amorphous In-Zn mixed oxide with a molar In-to-Zn ratio of 1:5, Zn atom (bonded to 5 O; 2.50 Å from the defect) at interstitial H (charge -1; as a hydroxyl; nearest metals Zn at 2.4 Å, Zn at 2.5 Å, Zn at 2.5 Å, Zn at 2.5 Å and Zn at 2.6 Å) by r2SCAN (remark: such values missed their lab check; a learned potential made the glass; it may ionize in a larger cell; metals trap two of the electrons, and in HSE06 such forms are almost never as stable as charge +1) → QCC C_Q for Zn-67 16.9 MHz, asymmetry η_Q of the quadrupole coupling tensor 0.68
amorphous In-Zn mixed oxide with a molar In-to-Zn ratio of 5:1, Zn atom (bonded to 5 O; 3.78 Å from the defect) at interstitial H (charge +1; as a hydroxyl; nearest metals In at 2.4 Å, Zn at 2.5 Å, In at 2.6 Å, Zn at 2.9 Å and In at 3.2 Å) by r2SCAN (remark: such values missed their lab check; a learned potential made the glass) → QCC C_Q for Zn-67 -17.7 MHz, asymmetry η_Q of the quadrupole coupling tensor 0.14
amorphous In-Ga-Zn oxide (In:Ga:Zn = 1:3:2), Zn atom (bonded to 4 O; 3.69 Å from the defect) at an O vacancy (charge 0; the missing O was bonded to 1 Ga and 3 Zn; nearest metals Zn at 1.4 Å, Ga at 1.6 Å, Zn at 2.0 Å, Zn at 2.0 Å and Ga at 3.1 Å) by HSE06 on r2SCAN geometries (remark: such values missed their lab check; a learned potential made the glass) → QCC C_Q for Zn-67 -20.0 MHz
amorphous InGaZnO4 of low density (4.75 g/cm³), Zn atom (bonded to 4 O; 2.66 Å from the defect) at interstitial H (charge +1; as a hydroxyl; nearest metals Zn at 2.3 Å, Zn at 2.4 Å, In at 2.6 Å, Zn at 2.7 Å and Ga at 2.9 Å) by HSE06 on r2SCAN geometries (remark: such values missed their lab check; a learned potential made the glass) → QCC C_Q for Zn-67 -24.5 MHz
amorphous Ga-Zn mixed oxide with a molar Ga-to-Zn ratio of 1:2, Zn atom (bonded to 4 O; 2.51 Å from the defect) at interstitial H (charge +1; as a hydroxyl; nearest metals Zn at 2.5 Å, Zn at 2.5 Å, Zn at 2.5 Å, Zn at 2.9 Å and Ga at 2.9 Å) by r2SCAN (remark: such values missed their lab check; a learned potential made the glass) → QCC C_Q for Zn-67 29.6 MHz, asymmetry η_Q of the quadrupole coupling tensor 0.54
amorphous Ga-Zn oxide (Ga:Zn = 1:5), Zn atom (bonded to 4 O; 3.77 Å from the defect) (the lower in coupling of 2 such) at an O vacancy (charge 0; the missing O was bonded to 4 Zn; nearest metals Zn at 1.6 Å, Zn at 1.7 Å, Zn at 1.7 Å, Zn at 1.9 Å and Zn at 3.7 Å) by r2SCAN (remark: such values missed their lab check; a learned potential made the glass) → QCC C_Q for Zn-67 -34.4 MHz, asymmetry η_Q of the quadrupole coupling tensor 0.81
a-In–Ga–Zn–O with cation ratio In:Ga:Zn = 1:2:1, Zn atom (bonded to 3 O; 3.98 Å from the defect) at interstitial H (charge -1; as a hydroxyl; nearest metals Zn at 2.4 Å, Ga at 2.5 Å, Zn at 2.6 Å, Ga at 2.7 Å and Zn at 2.7 Å) by r2SCAN (remark: such values missed their lab check; a learned potential made the glass; it may ionize in a larger cell; metals trap two of the electrons, and in HSE06 such forms are almost never as stable as charge +1) → QCC C_Q for Zn-67 50.8 MHz, asymmetry η_Q of the quadrupole coupling tensor 0.47
a-In–Ga–Zn–O with cation ratio In:Ga:Zn = 2:1:1, Zn atom (bonded to 5 O at 2.01 to 2.15 Å), non-defective cell, melt-quench realization 1 by r2SCAN (remark: such values missed their lab check; a learned potential made the glass) → QCC C_Q for Zn-67 -8.5 MHz, asymmetry η_Q of the quadrupole coupling tensor 0.75
amorphous In-Zn mixed oxide with a molar In-to-Zn ratio of 1:3, Zn atom (neighbours O at 1.96, 1.99 and 2.01 Å; H at 1.78 Å; nearest metal Zn at 2.80 Å; 1.78 Å from the defect) at an O vacancy holding one H (charge +1; as H on metal; the missing O was bonded to 1 In and 3 Zn; nearest metals In at 1.9 Å, Zn at 2.0 Å, Zn at 2.0 Å, Zn at 2.3 Å and Zn at 3.4 Å) by r2SCAN (remark: such values missed their lab check; a learned potential made the glass; includes a lasting rearrangement of the glass) → QCC C_Q for Zn-67 14.6 MHz, asymmetry η_Q of the quadrupole coupling tensor 0.26
amorphous Ga-Zn mixed oxide with a molar Ga-to-Zn ratio of 2:1, Zn atom (bonded to 4 O; 3.25 Å from the defect) at interstitial H (charge +1; as a hydroxyl; nearest metals Ga at 2.4 Å, Ga at 2.5 Å, Zn at 2.8 Å, Zn at 2.9 Å and Zn at 3.3 Å) by HSE06 on r2SCAN geometries (remark: such values missed their lab check; a learned potential made the glass; includes a lasting rearrangement of the glass) → QCC C_Q for Zn-67 -10.3 MHz
a-In–Ga–Zn–O with cation ratio In:Ga:Zn = 4:2:3, Zn atom (bonded to 4 O at 1.92 to 1.99 Å), non-defective cell, melt-quench realization 4 by HSE06 on r2SCAN geometries (remark: such values missed their lab check; a learned potential made the glass) → QCC C_Q for Zn-67 28.8 MHz
amorphous In-Ga-Zn oxide (In:Ga:Zn = 2:1:2), Zn atom (bonded to 3 O and 1 H; to 4 O without the defect; 1.72 Å from the defect) at an O vacancy holding two H (charge 0; as two H on metals; the missing O was bonded to 1 In, 1 Ga and 2 Zn; nearest metals Zn at 2.0 Å, Zn at 2.0 Å, Ga at 2.5 Å, In at 2.8 Å and Zn at 3.1 Å) by HSE06 on r2SCAN geometries (remark: such values missed their lab check; a learned potential made the glass; includes a lasting rearrangement of the glass) → QCC C_Q for Zn-67 -15.2 MHz
amorphous In-Zn mixed oxide with a molar In-to-Zn ratio of 2:1, Zn atom (bonded to 4 O; 2.76 Å from the defect) (the higher in coupling of 2 such) at an O vacancy holding two H (charge +2; as one H on metal and a hydroxyl; the missing O was bonded to 2 In and 2 Zn; nearest metals In at 2.0 Å, Zn at 2.1 Å, In at 2.7 Å, Zn at 3.3 Å and Zn at 3.4 Å) by r2SCAN (remark: such values missed their lab check; a learned potential made the glass) → QCC C_Q for Zn-67 21.5 MHz, asymmetry η_Q of the quadrupole coupling tensor 0.49
a-In–Ga–Zn–O with cation ratio In:Ga:Zn = 1:1:2, Zn atom (bonded to 4 O; 3.33 Å from the defect) at an O vacancy (charge +2; the missing O was bonded to 1 In, 1 Ga and 2 Zn; nearest metals Zn at 1.7 Å, In at 2.3 Å, Ga at 2.5 Å, Zn at 3.1 Å and Zn at 3.3 Å) by HSE06 on r2SCAN geometries (remark: such values missed their lab check; a learned potential made the glass; includes a lasting rearrangement of the glass) → QCC C_Q for Zn-67 -35.3 MHz
amorphous In-Ga-Zn oxide (In:Ga:Zn = 5:1:6), Zn atom (bonded to 4 O at 1.94 to 2.03 Å), defect-free, quenched sample 1 by r2SCAN with semicore states (remark: such values missed their lab check; a learned potential made the glass) → QCC C_Q for Zn-67 -14.0 MHz
amorphous In-Ga-Zn oxide (In:Ga:Zn = 3:1:2), Zn atom (bonded to 4 O at 1.90 to 2.07 Å), defect-free, quenched sample 6 by LAK on r2SCAN geometries (remark: such values missed their lab check; a learned potential made the glass) → QCC C_Q for Zn-67 19.0 MHz
amorphous Ga-Zn oxide (Ga:Zn = 1:1), Zn atom (with a share of the trapped electrons; neighbours O at 1.94, 2.08 and 2.14 Å; nearest metal Zn at 2.49 Å; 3.65 Å from the defect) at interstitial H (charge -1; as a hydroxyl; nearest metals Zn at 2.5 Å, Ga at 2.6 Å, Zn at 2.6 Å, Zn at 2.6 Å and Zn at 2.6 Å) by r2SCAN (remark: such values missed their lab check; a learned potential made the glass; it may ionize in a larger cell; metals trap two of the electrons, and in HSE06 such forms are almost never as stable as charge +1; includes a lasting rearrangement of the glass) → QCC C_Q for Zn-67 -19.7 MHz, asymmetry η_Q of the quadrupole coupling tensor 0.66
amorphous In-Zn mixed oxide with a molar In-to-Zn ratio of 1:2, Zn atom (bonded to 4 O at 1.91 to 2.12 Å), non-defective cell, melt-quench realization 2 by LAK on r2SCAN geometries (remark: such values missed their lab check; a learned potential made the glass) → QCC C_Q for Zn-67 14.5 MHz
amorphous In-Zn mixed oxide with a molar In-to-Zn ratio of 1:1, Zn atom (bonded to 5 O; 3.23 Å from the defect) at interstitial H (charge -1; as H on metal; nearest metals Zn at 1.8 Å, In at 1.9 Å, Zn at 2.0 Å, Zn at 3.0 Å and In at 3.1 Å) by LAK on r2SCAN geometries (remark: such values missed their lab check; a learned potential made the glass; it may ionize in a larger cell; usually not the lowest form at this charge) → QCC C_Q for Zn-67 11.6 MHz
a-In–Ga–Zn–O with cation ratio In:Ga:Zn = 1:3:6, Zn atom (bonded to 4 O at 1.89 to 2.17 Å), non-defective cell, melt-quench realization 4 by LAK on r2SCAN geometries (remark: such values missed their lab check; a learned potential made the glass) → QCC C_Q for Zn-67 37.2 MHz
a-In–Ga–Zn–O with cation ratio In:Ga:Zn = 3:1:1, Zn atom (bonded to 5 O; 2.81 Å from the defect) at interstitial H (charge +1; as a hydroxyl; nearest metals In at 2.4 Å, In at 2.8 Å, Zn at 2.8 Å, In at 2.8 Å and In at 2.9 Å) by r2SCAN (remark: such values missed their lab check; a learned potential made the glass) → QCC C_Q for Zn-67 25.3 MHz, asymmetry η_Q of the quadrupole coupling tensor 0.75
a-In–Ga–Zn–O with cation ratio In:Ga:Zn = 5:1:3, Zn atom (bonded to 4 O; 2.37 Å from the defect) at interstitial H (charge +1; as a hydroxyl; nearest metals Zn at 2.4 Å, In at 2.5 Å, In at 2.8 Å, In at 3.0 Å and In at 3.1 Å) by HSE06 on r2SCAN geometries (remark: such values missed their lab check; a learned potential made the glass) → QCC C_Q for Zn-67 4.0 MHz
amorphous In-Ga-Zn oxide (In:Ga:Zn = 1:1:4), Zn atom (bonded to 4 O; 3.82 Å from the defect) at an O vacancy (charge 0; the missing O was bonded to 4 Zn; nearest metals Zn at 1.5 Å, Zn at 1.8 Å, Zn at 1.9 Å, Zn at 3.2 Å and Zn at 3.3 Å) by LAK on r2SCAN geometries (remark: such values missed their lab check; a learned potential made the glass) → QCC C_Q for Zn-67 23.0 MHz
a-In–Ga–Zn–O with cation ratio In:Ga:Zn = 4:1:1, Zn atom (bonded to 6 O at 2.05 to 2.33 Å), non-defective cell, melt-quench realization 1 by r2SCAN (remark: such values missed their lab check; a learned potential made the glass) → QCC C_Q for Zn-67 10.4 MHz, asymmetry η_Q of the quadrupole coupling tensor 0.80